DFT results

1. ZrO2/SiO2 on Si(001), Zr atom (bonded to 6 O at 2.01 to 2.15 Å; bonded to the added O; 3.7 Å into the amorphous ZrO2 from the SiO2/ZrO2 interface nearest the channel's lower face) at interstitial O (charge -2; 3.2 Å into the amorphous ZrO2 from the SiO2/ZrO2 interface nearest the channel's lower face) in a stack: HSE06 ΔSCF (remark: atoms' shifts narrowly missed their lab check; one small model of the interface; includes a wider rearrangement of the stack; without the defect, a final state kept from drawing electrons into an empty level; a final state kept from drawing electrons into an empty level) EB(Zr 3d, with defect) − EB(Zr 3d, same atom without defect) -0.21 eV
2. monoclinic zirconia (space group P21/c), nitrogen–strontium defect pair (N(O)–Sr(Zr)), charge -1, on the O site with 3 Zr at 2.05 to 2.16 Å, atom: Zr with 6 O at 1.97 to 2.42 Å and 1 N at 2.13 Å, 2.1 Å from the defect: HSE06 ΔSCF on r2SCAN geometries (remark: such values missed their lab check, which had only other elements) ΔBE(Zr 3d) vs. defect-free bulk -0.64 eV
3. zircon (ZrSiO4), vacancy–vacancy defect pair (V(O)–V(O)), charge -2, atom: Zr with 5 O at 2.14 to 2.52 Å and 1 Si at 2.69 Å, 1.7 Å from the defect: r2SCAN ΔSCF (remark: such values missed their lab check, which had only other elements; less sure, as charge may have moved towards the hole) ΔBE(Zr 3d) vs. defect-free bulk -3.33 eV, final-state contribution to the Zr 3d core-level shift relative to the perfect crystal -1.12 eV
4. Hf0.5Zr0.5O2 (orthorhombic, (100) orientation) on SiO2 (amorphous), Zr atom (bonded to 2 F at 2.04 to 2.15 Å and 5 O at 2.04 to 2.16 Å; bonded to the added F; 1.6 Å into the orthorhombic Hf0.5Zr0.5O2 from the interface) at an O vacancy with added 2 F (charge 0; 0.7 Å into the orthorhombic Hf0.5Zr0.5O2 from the interface) in a stack: r2SCAN ΔSCF on HSE06 geometries (remark: atoms' shifts narrowly missed their lab check; one small model of the interface; the alloy is an ordered stand-in) Zr 3d BE shift with respect to the mean line of pristine o-Hf0.5Zr0.5O2 0.26 eV